| Crystal | Case | Functional | Remark | Energy above the polar Pca2_1 film [meV per formula unit] |
|---|---|---|---|---|
| HfO2 in the antipolar orthorhombic phase, space group Pbca (No. 61) | pinned to the (111) surface mesh of the polar phase at +3% biaxial strain, own lowest-energy film orientation | DFT (LDA) | not checked against measurements | -3.5 |